Computed values

La3CeCu2O8 (space group Amm2); BEEF-vdW; degree of spin polarisation around EF: 22.39 %; maximum spin magnetic moment on a single atom: 0.200 Bohr magnetons
Ta8Ge (space group I4/mmm); r2SCAN+rVV10; density of states within about 0.2 eV of the Fermi energy: 0.796 states/eV per atom
ScAsRu2O6 (space group C2/m); PBEsol; average volume per atom: 10.9 Å3/atom
Rh5Co (space group P-3m1), biaxially strained by +1% in the (0001) plane; r2SCAN; density of states within about 0.2 eV of the Fermi energy: 1.203 states/eV per atom; degree of spin polarisation around EF: -14.01 %; maximum spin magnetic moment on a single atom: 2.189 Bohr magnetons
RuPtAg2Al4 (space group P4mm); HSE06; calculated energy gap: 0.00 eV
NbCoNiCu (space group Pmmm); PBEsol+SOC; density of states within about 0.2 eV of the Fermi energy: 1.260 states/eV per atom
KGaSnS4 (space group I-4); PBEsol+D3(BJ); incompressibility: 22 GPa
MgPd5Ga2 (space group I4/mmm); r2SCAN; ΔHf: -0.63 eV atom⁻¹
ZrPd8 (space group I4/mmm); SevenNet-l3i5 (machine-learned potential) (remark: without LO-TO splitting); top zone-centre optical mode: 190 cm⁻¹
Sr4MgZnSb4 (space group Cm), (001) biaxial strain, ε∥ = +1.5%, ε⊥ = 0; GW (G0W0 from PBEsol); calculated min. direct gap: 1.177 eV
Sr2YFeO6 (space group Fm-3m); PBEsol (remark: without LO-TO splitting); top zone-centre optical mode: 789 cm⁻¹
PbAl2ZrO6 (space group Amm2); r2SCAN; ΔHf: -2.96 eV atom⁻¹